Calculations on hexagonal TiZnIn (space group P63/mmc, hexagonal) with MACE-MPA-0 (machine-learned potential) yield an elastic constant C44 of 59.74 GPa, a Poisson's ratio (Hill average) of 0.260, a longitudinal speed of sound in a polycrystal of 4.396 km/s, a transverse speed of sound in a polycrystal of 2.503 km/s and an elastic Debye temperature of 318.6 K.
With HSEsol, we obtain for tetragonal BaMnAs (space group P4/nmm, tetragonal) (at 4.5 GPa) (remark: doubtful: it relaxed to a cell whose proportions differ from the given one's by over 8%) an elastic constant C44 of -4.77 GPa and a largest spin moment on one atom of 4.271 μB.
Calculations on trigonal BaDyO6I (space group P312, trigonal) with SevenNet-0 (machine-learned potential) yield an elastic constant C44 of 29.20 GPa, a Poisson's ratio (Hill average) of 0.311, a longitudinal speed of sound in a polycrystal of 4.462 km/s, a transverse speed of sound in a polycrystal of 2.335 km/s and an elastic Debye temperature of 300.4 K.
With GFN1-xTB (tight binding), we obtain for hexagonal PtAg15 (space group P-6m2, hexagonal) an elastic constant C44 of 22.60 GPa, a Poisson's ratio (Hill average) of 0.402, a longitudinal speed of sound in a polycrystal of 3.894 km/s, a transverse speed of sound in a polycrystal of 1.577 km/s and an elastic Debye temperature of 199.9 K.